Calculated properties

Crystal, Symmetry, Case, Functional, Result
FeAuSb4 (010) surface, "P21/c, No. 14", 6.4 Å thin film, PBEsol+DMFT, largest lasting moment of a d shell in the paramagnet 0.586 μB; largest instantaneous moment of a d shell 1.731 μB; mass enhancement of the quasiparticles 1.401
HoTiGe, "P4/nmm, No. 129", -, PBEsol+DMFT, largest lasting moment of a d shell in the paramagnet 0.324 μB; largest instantaneous moment of a d shell 1.659 μB; mass enhancement of the quasiparticles 1.225
AsS2, "P21, No. 4", "Ni_S defect (site 4 of 8), 1 in every 16 substituted", PBEsol+DMFT, largest lasting moment of a d shell in the paramagnet 0.000 μB; largest instantaneous moment of a d shell 0.676 μB
CrWN2, "Cm, No. 8", -, PBEsol+DMFT, largest lasting moment of a d shell in the paramagnet 2.369 μB; largest instantaneous moment of a d shell 2.805 μB